First-principles data

[HSE] corundum (aluminum oxide), Zr on the Al site, zero net charge, N↑ − N↓ = 1: d(Zr–O) to the closest O atom = 1.98 Å, Zr–O stretching force constant for the nearest O atom = 16.2 eV/Å², distance between Zr and its 2nd closest neighboring O atom = 2.06 Å, bond-stretching force constant between zirconium and its 2nd closest oxygen atom = 14.3 eV/Å², Zr–O distance (3rd nearest O atom) = 2.08 Å, Zr–O bond-stretching force constant k (3rd closest O atom) = 13.0 eV/Å²